Task: estimate the r2SCAN result for a Ga atom (bonded to 4 O; 3.67 Å from the defect) at an O vacancy (charge +2; the missing O was bonded to 2 In, 1 Ga and 1 Zn; nearest metals Zn at 1.9 Å, Ga at 2.0 Å, In at 2.3 Å, In at 3.1 Å and In at 3.6 Å) in InGaZnO₄ (amorphous, low density, 5.24 g/cm³) (remark: such values missed their lab check; a learned potential made the glass; includes a lasting rearrangement of the glass).
Answer: ⁷¹Ga QCC (C_Q) 18.9 MHz and electric field gradient asymmetry parameter 0.38

Q: What does HSE06 give for substitutional Ga on the Sb site in orthorhombic Sb₂Se₃ (4c site, 5-fold coordinated by selenium, average site–Se distance 2.84 Å) (remark: a charge may not be stable; a lower state may be missing)?
A: The (0/2-) thermodynamic transition level above the valence band edge is 1.25 eV and the (0/2-) thermodynamic transition level below the conduction band edge is 0.21 eV.

Task: estimate the r2SCAN+rVV10 result for the band of the wag of SiH2 bonded to two Ge (2 modes per cell) at the reacting site before the step H* + H* → H2(g) (with both atoms from the first of two neighbouring top atoms that aren't dimerised (SiH-H and SiH-H); each site atom also has an outer H) on H-covered Ge(001)-2×1, with its top layer of Si (simulation cell of 2.6 nm²) (remark: not checked against measurements; this method's intensities are noisy on Si and Ge, and weak ones by twofold or more).
Answer: infrared intensity I⊥ (per cell, field perpendicular to the surface plane) 0.0 km/mol

Q: What does r2SCAN+rVV10 give for an O atom (in C3H2CoNO4; bonded to C; one of 3 alike) of reacted Co(CO)3(NO) (turned into C3HCoNO4 (with H from the slab, on H and Ru)) on Ru(0001), with a full layer of H in fcc hollows (coverage 0.99 per nm²) (remark: other products may be lower)?
A: The bond length d(O-C) is 1.14 Å and the z coordinate relative to the highest non-hydrogen atom of the slab without adsorbate is 4.1 Å.

Task: estimate the PBEsol result for BaTiO₃ (perovskite) ((001) layer biaxially strained by -2%, P4mm space group, pseudocubic a axis no longer than b) (remark: not checked against measurements).
Answer: avg. Ti polar shift ∥ a 0.000 Å, mean Ti polar displacement along the b axis 0.000 Å and site-averaged Ti polar displacement δc 0.192 Å

Q: What does HSE06 ΔSCF on r2SCAN+rVV10 geometries give for a C atom (bonded to H, O and 2 C; one of 4 alike) of intact adsorbed Hf(OiPr)4 on (101) face of alpha-cristobalite SiO₂ carrying 4.9 hydroxyls per square nanometre as single silanols (0.61 nm⁻² coverage) (remark: its lab check passed, but had no case like this; at best metastable, as a reacted form is lower)?
A: The C 1s core-level binding energy (CLBE, from the surface's pre-adsorption vacuum level, aligned to one measured peak) is 291.67 eV.

Task: estimate the binary-encounter-Bethe (BEB) theory on Hartree-Fock orbitals with an ωB97M-V threshold result for gaseous YMe2 (name: dimethylyttrium) (remark: not checked against measurements; Hartree-Fock's electronic state may differ from DFT's).
Answer: total electron-impact ionization cross section at 8 eV 1.05 Å², total electron-impact ionization cross section at 10 eV 1.82 Å², total electron-impact ionization cross section at 12 eV 2.91 Å², total electron-impact ionization cross section at 15 eV 4.49 Å², total electron-impact ionization cross section at 20 eV 7.15 Å² and total electron-impact ionization cross section at 30 eV 10.1 Å²

Task: estimate the transition-state theory on optB88-vdW//r2SCAN+rVV10 result for the reaction Ru(EtCp)2 → C14H17Ru* + H* (by C-H scission; Ru(EtCp)2 = bis(ethylcyclopentadienyl)ruthenium) at a full inhibitor layer of aniline (bound by aniline + OH* → C6H6N* + H2O; 3.6 per nm²) on wurtzite-type CoO(0001) surface with a bridging OH coverage of 5.7 nm⁻² (model of the native oxide of Co) (1.40 nm² surface unit cell, gas-phase pressure of 10 Pa) (remark: not checked against measurements; an unconfirmed saddle; this method nearly closes the oxide's gap; with estimated vibrations).
Answer: Arrhenius activation energy for reaction from the adsorbed state (250 °C) 1.58 eV, log10 k_fwd (k_fwd in s⁻¹, adsorbed reactant) at 250 °C -2.1 and base-10 logarithm of the per-site forward rate in s⁻¹ at 250 °C, assuming no reverse reaction -8.0

Q: What does PBEsol give for the 180° domain wall on (21-30) in wurtzite ZnO (an IDB* with a kink every 2½ cells, whose step moves those kinks, at -4% biaxial strain across the polar axis) (remark: not checked against measurements)?
A: The DW energy is 232.6 mJ/m², the activation energy per unit area for moving the entire domain wall one step is 144.7 mJ/m² and the ΔP (across the wall) is 207.0 μC/cm2.

Q: What does HSE06 ΔSCF on r2SCAN+rVV10 geometries give for a Ti atom (bonded to 4 O, and to N of the surface) of intact adsorbed Ti(OiPr)4 on β-Si3N4(0001) with 6.0 NH2 and 6.0 NH per nm² (coverage 0.67 per nm²) (remark: not checked against measurements; less sure, as electrons probably drifted into a level that the hole pulls down; less sure for a transition metal in a compound)?
A: The core-level Ti 2p3/2 binding-energy shift (relative to Ti bonded to 4 O in gaseous Ti(OiPr)4) is -1.09 eV.

Task: estimate the r2SCAN result for Si on the C site in 4H-SiC (4H polytype, charge +1, nearly C3v symmetry, local vibrational mode: the only one, in a phonon gap) (remark: may depend on the cell's size and k-points).
Answer: fractional contribution of the defect's silicon atom to the kinetic energy of the mode 0.45, modal kinetic energy fraction (one Si at 2.15 Å from the defect Si) 0.23, modal kinetic energy fraction (one Si at 2.16 Å from the defect Si) 0.16 and angle of the mode eigenvector to the crystallographic c axis at the defect's silicon atom 25 degrees

Q: What does r2SCAN give for an unsupported Ø 0.8 nm nanowire with [110] axial orientation, made of CuAl₂ (I4/mcm) (30 atoms per unit cell, composition Al₂₀Cu₁₀)?
A: The Fermi-level DOS per atom is 0.403 states/(eV atom).

Task: estimate the r2SCAN + SOC + Boltzmann transport with a constant mean free path result for HfMoSi (Pnma) (DFT-r2SCAN optimised structure, b0 < a0 < c0) (remark: the same calculation in r2SCAN missed its lab check).
Answer: apparent carrier density 1/(e·abs(⟨RH⟩)) at 295 K 6.49 ×10²² cm⁻³ and 295 K Hall mobility per nm of MFP 0.408 cm²/(V s)

Q: What does r2SCAN+rVV10 give for Sc substituting for Ga paired with an N vacancy at the 180° domain wall on (213̄0) in wurtzite GaN (IDB* wall with one kink per 2.5 unit cells, moving by kink propagation, q = +1, defect sites (0.333, 0.667, 0) and (-0.333, 0.333, 0) in the non-polar parent cell, wall area per defect 87 Å²) (remark: not checked against measurements; uncorrected for its images' field, which can attract the wall)?
A: The energy of attraction between the defect and the domain wall (negative if they repel) is 0.486 eV and the magnitude of ΔE between the domains on either side of the wall is 0.000 eV.

Task: estimate the transition-state theory on HSE06-D3(BJ)//r2SCAN+rVV10 result for (tert-butyl)(dimethylamino)dimethylsilane adsorbed on amorphous Al2O3 with 7.2 OH per nm² (1.11 nm² cell, gas at 10 Pa) (remark: not checked against measurements; one patch of a glass that a learned potential made; the slab has a lower form).
Answer: lg θeq for molecular adsorption at 250 °C, with no reactions considered -4.6

Task: estimate the ωB97X-D3(BJ) result for gaseous SiH3⁺ (singlet, cation of: silyl radical).
Answer: harmonic wavenumber of normal mode 1 of 6 in order of increasing frequency 849 cm^-1, harmonic wavenumber of normal mode 2 of 6 in order of increasing frequency 951 cm^-1, harmonic wavenumber of normal mode 3 of 6 in order of increasing frequency 951 cm^-1, harmonic wavenumber of normal mode 4 of 6 in order of increasing frequency 2312 cm^-1, harmonic wavenumber of normal mode 5 of 6 in order of increasing frequency 2382 cm^-1 and harmonic wavenumber of normal mode 6 of 6 in order of increasing frequency 2382 cm^-1